Compound & Space group & Method & Result & experimental value \\
\hline
GaLa2NiSn5 & Amm2, no. 38 & DFT (r2SCAN) & crystallographic density Dx 7.11 g/cm3; energy relative to competing phases 49 meV/atom; cohesive energy 4.07 eV atom⁻¹; Fermi-level density of states 0.39 per eV per atom & - \\
Al3Cu6Zn & P21/m, no. 11 & DFT (r2SCAN) & crystallographic density Dx 7.01 g/cm3; energy relative to competing phases 14 meV/atom; cohesive energy 3.76 eV atom⁻¹; Fermi-level density of states 0.25 per eV per atom & - \\
YNbPt6 & P4/mmm & DFT (r2SCAN) & crystallographic density Dx 17.08 g/cm3; energy relative to competing phases 0 meV/atom; cohesive energy 6.45 eV atom⁻¹; Fermi-level density of states 0.17 per eV per atom & - \\
Ca3Cr2O7 & Cmc21, no. 36 & r2SCAN+U & crystallographic density Dx 4.13 g/cm3; energy relative to competing phases 34 meV/atom & - \\
Ga4NiTb & Cmcm, no. 63 & DFT (r2SCAN) & crystallographic density Dx 8.18 g/cm3; energy relative to competing phases 4 meV/atom; Fermi-level density of states 0.30 per eV per atom & - \\
dysprosium gallium garnet (Dy3Ga5O12) & - & DFT (r2SCAN) & crystallographic density Dx 7.40 g/cm3; energy relative to competing phases -46 meV/atom & density 7.25 g/cm³ (garnet) \\
InS3Y & P21/m, no. 11 & DFT (r2SCAN) & crystallographic density Dx 3.58 g/cm3; energy relative to competing phases 52 meV/atom; cohesive energy 4.61 eV atom⁻¹ & - \\
GaMgO4V & P4122, no. 91 & r2SCAN+U & crystallographic density Dx 4.81 g/cm3; energy relative to competing phases -11 meV/atom & - \\
HfN2Sc & I41/amd, no. 141 & DFT (r2SCAN) & crystallographic density Dx 9.14 g/cm3; energy relative to competing phases -7 meV/atom; cohesive energy 7.11 eV atom⁻¹; Fermi-level density of states 0.22 per eV per atom & - \\
CrNbV & Imma, no. 74 & DFT (r2SCAN) & crystallographic density Dx 7.51 g/cm3; energy relative to competing phases 23 meV/atom; cohesive energy 4.87 eV atom⁻¹; Fermi-level density of states 0.45 per eV per atom & - \\
CsNO3 & Pmmn, no. 59 & r2SCAN+rVV10 & crystallographic density Dx 3.86 g/cm3; energy relative to competing phases -149 meV/atom; cohesive energy 3.96 eV atom⁻¹ & CsNO3 (P31): density 3.66 g/cm³ (298 K) \\
Sc2ZrO5 & Cmcm & DFT (r2SCAN) & crystallographic density Dx 4.01 g/cm3; energy relative to competing phases 20 meV/atom; cohesive energy 7.29 eV atom⁻¹ & - \\
VMnGa5 & Cmmm & DFT (r2SCAN) & crystallographic density Dx 7.19 g/cm3; energy relative to competing phases 27 meV/atom; cohesive energy 3.37 eV atom⁻¹; Fermi-level density of states 0.25 per eV per atom & - \\
N3VZn2 & Cmc21, no. 36 & r2SCAN+rVV10 & crystallographic density Dx 5.45 g/cm3; energy relative to competing phases -113 meV/atom; cohesive energy 4.42 eV atom⁻¹ & - \\
Ir2Sc7Te2 & Imm2, no. 44 & DFT (r2SCAN) & crystallographic density Dx 6.53 g/cm3; energy relative to competing phases 6 meV/atom; cohesive energy 5.25 eV atom⁻¹; Fermi-level density of states 0.57 per eV per atom & - \\
SnTe5 & P2/m, no. 10 & optB86b-vdW & crystallographic density Dx 6.49 g/cm3; energy relative to competing phases 39 meV/atom; Fermi-level density of states 0.50 per eV per atom & - \\
Ir11Zn6B5 & Pmm2 & DFT (r2SCAN) & crystallographic density Dx 15.57 g/cm3; energy relative to competing phases -9 meV/atom; cohesive energy 5.68 eV atom⁻¹; Fermi-level density of states 0.25 per eV per atom & - \\
ordered ZnTe0.25Se0.75 & R3m, no. 160 & DFT (r2SCAN) & crystallographic density Dx 5.38 g/cm3; energy relative to competing phases 23 meV/atom; cohesive energy 2.72 eV atom⁻¹ & - \\
Ca2RhPtP2 & Pmc21 & DFT (r2SCAN) & crystallographic density Dx 6.26 g/cm3; energy relative to competing phases 38 meV/atom; cohesive energy 4.86 eV atom⁻¹; Fermi-level density of states 0.67 per eV per atom & - \\
Cu2Ga2STe3 & C2, no. 5 & DFT (r2SCAN) & crystallographic density Dx 5.68 g/cm3; energy relative to competing phases 31 meV/atom; cohesive energy 3.31 eV atom⁻¹ & - \\
Ba2MoNpO6 & I4/m, no. 87 & r2SCAN+U & crystallographic density Dx 7.67 g/cm3; energy relative to competing phases -4 meV/atom & - \\
Mn3AsH & P4/mmm & DFT (r2SCAN) & crystallographic density Dx 6.86 g/cm3; energy relative to competing phases 77 meV/atom; cohesive energy 3.14 eV atom⁻¹; Fermi-level density of states 0.27 per eV per atom & - \\
CuHf2Pt & Fm-3m, no. 225 & DFT (r2SCAN) & crystallographic density Dx 14.57 g/cm3; energy relative to competing phases 120 meV/atom; cohesive energy 6.15 eV atom⁻¹; Fermi-level density of states 0.94 per eV per atom & - \\
Ag2InTi & Fm-3m, no. 225 & DFT (r2SCAN) & crystallographic density Dx 8.68 g/cm3; energy relative to competing phases 109 meV/atom; cohesive energy 3.23 eV atom⁻¹; Fermi-level density of states 0.39 per eV per atom & - \\